Mo3PtSSe4Te3 (space group Pm)
functional: rev-vdW-DF2
remark: doubtful: the cell and its end members may not have kept one structure
enthalpy of mixing ΔH$_{mix}$ from the Pm end members Mo$_4$SSe$_4$Te$_3$ and Pt$_4$SSe$_4$Te$_3$: 15.20 meV atom⁻¹